Computed values

crystal; space group; functional; remark; ΔH_f [eV/atom]
VW2TiSi8; P4/mmm; PET-OMat-S (machine-learned potential); -; -0.37
La6Sb3Se2S; C2/m; LDA; doubtful: it includes the strain energy of another functional's geometry; -1.63
BaSr2S3; Immm; r²SCAN; -; -2.25
La2IrPd; Amm2; r2SCAN+D3(BJ); -; -0.81